Simulation summary

Ta3Al intermetallic (Cmcm)
functional: MS2
density of states within about 0.2 eV of the Fermi energy: 0.503 states/eV per atom

MnPb2 intermetallic (I4/mcm), [110], [001] shear strain component = +3%
functional: DFT-PBEsol
density of states within about 0.2 eV of the Fermi energy: 0.678 states/eV per atom
largest local magnetic moment (spin contribution): 3.515 Bohr magnetons
E_strain: 1.469 meV per atom
tangential stress: 0.686 GPa

ordered Mo0.5W0.5V2 (F-43m)
functional: WC
density of states within about 0.2 eV of the Fermi energy: 0.583 states/eV per atom

mercury tin selenide (HgSnSe) (Cmme), (001)-plane biaxial strain: +1%
functional: DFT-HSE06
density of states within about 0.2 eV of the Fermi energy: 0.087 states/eV per atom